Computed values

molybdenum disilicide (MoSi₂) (I4/mmm), antimony diffusion via vacancies, replacing silicon, with a silicon-site vacancy as its partner by r2SCAN meta-GGA (remark: this method missed its lab check; may not be converged with the cell's size) => Q at fixed vacancy concentration -0.06 eV
divanadium nitride (V₂N) (P-31m), indium diffusion via vacancies, occupying the V lattice site, associated with a missing V atom by optB86b-vdW on r²SCAN geometries (remark: the same calculation in r2SCAN missed its lab check) => Q at fixed vacancy concentration 2.22 eV
zirconium carbide (ZrC) (Fm-3m), iron diffusion via vacancies, replacing carbon, with a carbon-site vacancy as its partner by optB86b-vdW on r²SCAN geometries (remark: the same calculation in r2SCAN missed its lab check) => Q at fixed vacancy concentration 1.82 eV
trinickel silicide (Ni₃Si) (Pm-3m), ruthenium diffusion via vacancies, replacing nickel, with a nickel-site vacancy as its partner by PBEsol on r²SCAN geometries (remark: the same calculation in r2SCAN missed its lab check; an upper bound) => Q at fixed vacancy concentration 1.12 eV
platinum dialuminide (PtAl₂) (Fm-3m), germanium diffusion via vacancies, replacing aluminum, with an aluminum-site vacancy as its partner by RPBE on r²SCAN geometries (remark: the same calculation in r2SCAN missed its lab check) => Q at fixed vacancy concentration 0.93 eV
vanadium nitride (VN) (P-6m2), indium diffusion via vacancies, from substitutional In on the N sublattice plus an N vacancy, the most stable pair having In on an V site by r2SCAN meta-GGA (remark: this method missed its lab check; a structure wasn't relaxed in its final electronic state; an upper bound) => Q at fixed vacancy concentration 2.67 eV
W2C (P-31m), Na migration by the vacancy mechanism, on W's site, paired with a vacancy of W by optB86b-vdW on r²SCAN geometries (remark: the same calculation in r2SCAN missed its lab check) => Q at fixed vacancy concentration 3.10 eV
ScAl (Pm-3m), vanadium diffusion via vacancies, replacing scandium, with a scandium-site vacancy as its partner by PBEsol on r²SCAN geometries (remark: the same calculation in r2SCAN missed its lab check; the whole cell distorts, so it may depend on the cell's size; an upper bound) => Q at fixed vacancy concentration 1.40 eV
cobalt disilicide (CoSi₂) (Fm-3m), chromium diffusion via vacancies, replacing cobalt, with a cobalt-site vacancy as its partner by PBEsol on r²SCAN geometries (remark: the same calculation in r2SCAN missed its lab check; an upper bound) => Q at fixed vacancy concentration 1.21 eV
palladium silicide (Pd₂Si) (P-62m), niobium diffusion via vacancies, replacing palladium, with a palladium-site vacancy as its partner by RPBE on r²SCAN geometries (remark: the same calculation in r2SCAN missed its lab check) => Q at fixed vacancy concentration 1.56 eV
OsAl (Pm-3m), Pt migration by the vacancy mechanism, on Os's site, paired with a vacancy of Os by PBEsol on r²SCAN geometries (remark: the same calculation in r2SCAN missed its lab check; an upper bound) => Q at fixed vacancy concentration 2.99 eV
hafnium nitride (HfN) (Fm-3m), iron diffusion via vacancies, replacing nitrogen, with a nitrogen-site vacancy as its partner by PBEsol on r²SCAN geometries (remark: the same calculation in r2SCAN missed its lab check) => Q at fixed vacancy concentration 2.64 eV